## gas-phase DEA reaction RuO2I + e⁻ → RuOI⁻ + O
ωB97M-V//ωB97X-D3(BJ) results
remark: not checked against measurements; unsure, as CCSD(T) disagrees
thermodynamic threshold energy at 0 K: 1.99 eV

## gas-phase dissociative ionization e⁻ + Al(iPr)Cl → AlCl⁺ + iPr + 2 e⁻
ωB97M-V//ωB97X-D3(BJ) results
remark: not checked against measurements
thermodynamic threshold energy at 0 K: 10.20 eV

## gas-phase dissociative ionization e⁻ + Mo(tBu)Cl5 → Mo(tBu)Cl4 + Cl⁺ + 2 e⁻
PBE0-D3(BJ)//ωB97X-D3(BJ) results
remark: not checked against measurements; the neutral has a lower form
thermodynamic threshold energy at 0 K: 14.34 eV

## dissociative ionization of gaseous LaCl2I into LaClI + Cl⁺ + 2 e⁻ by electron impact
r2SCAN-D4//ωB97X-D3(BJ) results
remark: not checked against measurements
thermodynamic threshold energy at 0 K: 18.28 eV